[GLLB-SC] MgS (magnesium monosulfide) in P6₃mc: hole mass (harmonic mean over directions) = 0.926 m_e